Task: estimate the r2SCAN result for Y8PtAs3Se4 in R-3m.
Answer: plasma frequency 2.22 eV, rms Fermi velocity 3.03 ×10⁵ m/s, resistivity times mean free path 34.4 ×10⁻¹⁶ Ω m², lowest plasma frequency 2.20 eV, highest plasma frequency 2.26 eV and resistivity times mean free path along best axis 33.8 ×10⁻¹⁶ Ω m²

Task: estimate the r2SCAN result for CaCu6Sb4 in P-6.
Answer: plasma frequency 3.79 eV, rms Fermi velocity 5.07 ×10⁵ m/s, resistivity times mean free path 19.1 ×10⁻¹⁶ Ω m², lowest plasma frequency 3.76 eV, highest plasma frequency 3.85 eV and resistivity times mean free path along best axis 18.2 ×10⁻¹⁶ Ω m²